{"compound": "tetragonal Ca2Ge7O16", "space_group": "P-4b2", "method": "r2SCAN", "modulus of elasticity in shear [GPa]": 35, "Young's modulus [GPa]": 97}
{"compound": "cubic K6HgCl8", "space_group": "Fm-3m", "method": "r2SCAN+rVV10", "formation energy [eV/atom]": -2.00}
{"compound": "trigonal YAlTeO6", "space_group": "P-31c", "method": "G0W0@r2SCAN", "calculated direct–fundamental quasiparticle gap difference (G₀W₀, electron–hole interaction neglected) [eV]": 0.11}
{"compound": "monoclinic SrCo7B16O32", "space_group": "C2", "method": "r2SCAN+U", "highest magnetic moment on any atom [Bohr magnetons]": 2.66, "saturation magnetization [T]": 0.08, "lowest energy among non-FM spin configurations, referenced to FM [meV per magnetic atom]": -3.4}
{"compound": "orthorhombic YInSe3", "space_group": "Pnma", "method": "HSE06", "formation energy [eV/atom]": -1.28}
{"compound": "orthorhombic Cd11Zn4NbTe16", "space_group": "Fmm2", "method": "r2SCAN+rVV10", "remark": "the magnetic order is undecided", "highest magnetic moment on any atom [Bohr magnetons]": 1.83, "saturation magnetization [T]": 0.03, "lowest energy among non-FM spin configurations, referenced to FM [meV per magnetic atom]": 0.0}
{"compound": "tetragonal AgIn2AsSe2", "space_group": "I-4m2", "method": "r2SCAN+rVV10", "B0 [GPa]": 55}
{"compound": "Pd3Ag2S", "space_group": "P4132", "system": "(310) surface", "method": "r2SCAN", "E_vac − EF [eV]": 4.79}